Calculated properties

compound  case  functional  remark  result
substrate-free HfO2 film 6 cation layers thick, cut parallel to the (100) plane of the antipolar Pbca crystal  indexed on a 10.0 × 5.2 × 5.0 Å cell, with 2 HCl taken up on each face per 26 Å² cell  r2SCAN on r2SCAN+rVV10 geometries  not checked against measurements; sensitive to the arrangement of H  vacuum-level difference ΔE_vac between the two sides (absolute value) 0.00 eV
vacuum-separated Hf0.5Zr0.5O2 (001) slab containing 6 cation layers and constructed from the monoclinic structure (space group P21/c)  Hf and Zr in alternate planes, with 1 HF taken up on each face per 27 Å² cell  r2SCAN+rVV10  not checked against measurements; sensitive to the arrangement of H  vacuum-level difference ΔE_vac between the two sides (absolute value) 0.11 eV; IP − IP_bare (each from the bulk valence band edge and averaged over both faces) 0.15 eV
free-standing ZrO2 slab (parent phase: tetragonal P42/nmc, orientation: (112), cation layers: 8)  indexed on a 3.6 × 3.6 × 5.2 Å cell, with 3 H2O taken up on each face per 37 Å² cell  LDA on r2SCAN+rVV10 geometries  not checked against measurements; it may have no barrier to the lower form; some molecules are loosely bound and turn easily; sensitive to the arrangement of H; only metastable  vacuum-level difference ΔE_vac between the two sides (absolute value) 0.00 eV